Simulation summary

| compound | system | theory | remark | result |
|---|---|---|---|---|
| amorphous In-Ga-Zn oxide (In:Ga:Zn = 2:1:3) | Zn atom (bonded to 4 O; to 5 O without the defect; 2.47 Å from the defect) at an O vacancy holding two H (charge 0; as two H on metals; the missing O was bonded to 3 In and 1 Zn; nearest metals In at 2.0 Å, In at 2.1 Å, Zn at 2.5 Å, In at 2.6 Å and Zn at 3.2 Å) | r²SCAN | not checked against measurements; a learned potential made the glass; with the core hole its sign may differ | initial-state Zn 1s binding-energy shift (relative to its element's mean in the defect-free film) 0.15 eV; initial-state Zn 1s binding-energy shift (relative to the same atom without the defect) 0.23 eV |
| SiO2(101) surface (α-cristobalite) bearing 4.9 OH/nm² as single silanols | reaction O-H* + Cr(acac)3 → O-Cr(acac)2* + Hacac (first ligand exchange), surface supercell of 1.63 nm² | rev-vdW-DF2//r2SCAN+rVV10 | r2SCAN+rVV10 missed its lab check on barriers; the path ends above the lowest product, and the step's own rise may be far lower; the saddle may be that of another motion | overall barrier (largest rise from any state to a later one, desorption included) 1.43 eV |
| amorphous InGaZnO4 generated with a cooling rate of 270 K/ps | O atom (bonded to 2 In and 1 Ga; 3.31 Å from the defect) at two interstitial H from a split H2 (charge 0; as one H on metal and a hydroxyl; the metals nearest to either H are Zn at 1.7 Å, In at 2.1 Å, Zn at 2.5 Å, Zn at 2.5 Å and In at 2.7 Å) | LAK on r2SCAN geometries | such values missed their lab check; a learned potential made the glass | quadrupole coupling C_Q of ¹⁷O 4.61 MHz |
| clean W(110) | C atom (bonded to 2 H and C, and to 3 W of the surface; one of 2 alike) of intact adsorbed (2,4-dimethylpentadienyl)(ethylcyclopentadienyl)ruthenium, 0.88 nm⁻² coverage | RPBE ΔSCF on r2SCAN+rVV10 geometries | its lab check passed, but had no case like this; partly dissociated, with a bond stretched by over 18% | core-level C 1s binding energy (from the Fermi level, calibrated to one measured line) 284.53 eV |
| amorphous Ga-Zn oxide (Ga:Zn = 5:1) | Zn atom (bonded to 5 O; 3.86 Å from the defect) at an O vacancy holding one H (charge +1; as H on metal; the missing O was bonded to 3 Ga; nearest metals Ga at 1.7 Å, Ga at 2.7 Å, Ga at 2.8 Å, Ga at 3.1 Å and Ga at 3.4 Å) | r²SCAN | such values missed their lab check; a learned potential made the glass | quadrupole coupling C_Q of ⁶⁷Zn -11.0 MHz; field-gradient asymmetry η 0.56 |
| Si | complex of an As substitutional and a native Si interstitial, overall spin moment 0 μB when the defect charge is +1, 1 μB when it is 0 | HSE06 | it has rearranged away from the named sites; such energies were too low in their lab check | vertical emission energy if radiative (electron capture at charge +1) 0.44 eV; vertical photoionization energy (electron release from charge 0) 1.05 eV; vertical emission energy if radiative (hole capture at charge 0) 0.09 eV; vertical photoionization energy (hole release from charge +1) 0.70 eV |
| reaction Ti(CH3)Cl3* → TiCl3* + CH3* on Al-terminated γ-TiAl(110) precovered with 6.6 C2H5 per nm² | A = 1.37 nm² | harmonic transition-state theory on rev-vdW-DF2 | this method missed its lab check on clean surfaces' barriers; the surface itself rearranges; an adsorbed state may be short-lived; the barrier may be far too high, as the path may not begin at the reactant's lowest pose; the layer rearranges into a higher form than its reference, and a lower one may exist; may include a further rebuilding of the surface; may be too fast, as any rise to the separated fragments isn't counted | log10 of the forward rate constant in s⁻¹ (200 °C) -22.6; log10 of the forward rate constant in s⁻¹ (300 °C) -17.0; log10 of the forward rate constant in s⁻¹ (400 °C) -13.1 |
| the reaction HCHO* → HCO* + H* on Mo(110) precovered with 1.7 PhEt per nm² | 1.75 nm² cell, PhEt: ethylbenzene | RPBE//rev-vdW-DF2 | the search may have missed a lower arrangement of the layer; the clean surface's cell may differ in width | energy of the transition state less that on the clean surface, both relative to the gas 0.20 eV |